BiO6Pb2Ta (Amm2, no. 38)
functional: r²SCAN
atomic volume: 16.9 Å^3/atom

FeCoPtNi (P2/m)
functional: LDA
atomic volume: 11.6 Å^3/atom

zinc-blende gallium antimonide
functional: LDA
atomic volume: 27.6 Å^3/atom

spinel CoNi2S4 (Fd-3m, no. 227), -1.2% biaxial strain parallel to (001)
functional: GGA-PBEsol
atomic volume: 13.9 Å^3/atom

ordered Mg0.5Zn0.5 (R-3m, no. 166)
functional: GGA-PBEsol
atomic volume: 17.3 Å^3/atom

Ag5Cl2NS4 (Amm2, no. 38)
functional: GGA-PBEsol
atomic volume: 19.0 Å^3/atom

CrO3V (R3c, no. 161), +0.5% biaxial strain parallel to (0001)
functional: GGA-PBEsol
atomic volume: 9.4 Å^3/atom

BiHf2KO6 (P4/mmm, no. 123)
functional: PBE+rVV10L
atomic volume: 13.9 Å^3/atom

Ag3Al5Cu4 (Cmm2, no. 35), at 5 GPa
functional: GGA-PBEsol
atomic volume: 14.3 Å^3/atom

HfTa2NbC4 (Cm), -1.5% biaxial strain in the (001) plane
functional: r²SCAN
atomic volume: 11.2 Å^3/atom

CuF4Li2 (P2_1/c, no. 14)
functional: r²SCAN
atomic volume: 9.5 Å^3/atom

lanthanum lutetium oxide (LaLuO3) (C2/m, no. 12)
functional: GGA-PBEsol
atomic volume: 14.4 Å^3/atom